alpha-SnO [P4/nmm], N in an interstitial position, growth conditions chosen to minimise the dopant's formation energy, N chemical potential -1.03 eV referenced to the element by r²SCAN+rVV10 with HSE06 band edges + a hydrogenic model with r²SCAN's band mass (remark: an unsure finite-size correction; a lower state may be missing; not checked against measurements) → formation energy with Fermi level at valence band top (charge 0) 2.84 eV
YAl3N4 [Cm], Ni on Al's site, an ordered alloy, on the 2a site with 4 N neighbours at a mean 1.96 Å, in the growth that favours it most, with chemical potentials relative to the elements of 0 eV for Ni and -2.23 eV for Al by r²SCAN with HSE06 band edges (remark: the host itself is unstable; the chemical potentials are unsure; an unsure finite-size correction; not checked against measurements) → formation energy with Fermi level at valence band top (charge +5) 0.94 eV, formation energy with Fermi level at valence band top (charge +4) 0.13 eV, formation energy with Fermi level at valence band top (charge -3) 10.67 eV
ZB InAs, Ir replacing In, dopant-favourable growth limit, (Δμ_Ir, Δμ_In) = (-0.56, -0.17) eV with respect to the elements by r²SCAN+rVV10 with HSE06 band edges (remark: not checked against measurements) → formation energy with Fermi level at valence band top (charge +2) 2.20 eV, formation energy with Fermi level at valence band top (charge +1) 2.32 eV, formation energy with Fermi level in mid gap 2.54 eV
2H-MoTe$_{2}$ [P6$_{3}$/mmc], S replacing Te, dopant-favourable growth limit, (Δμ_S, Δμ_Te) = (-1.39, -0.35) eV with respect to the elements by r²SCAN+rVV10 with HSE06 band edges (remark: not checked against measurements) → formation energy with Fermi level at valence band top (charge 0) 0.17 eV, formation energy with Fermi level in mid gap 0.17 eV